DFT results

Zr5Ge3N (space group P63/mcm), C substituting for N, 1 in 4 by DFT (PBEsol) -> substitution energy 2.1 eV
(101)-oriented Al₅Co₄Ru surface (space group P4/mmm), thickness t = 11.2 Å by DFT (PBEsol) -> magnetic moment 0.2 μB/atom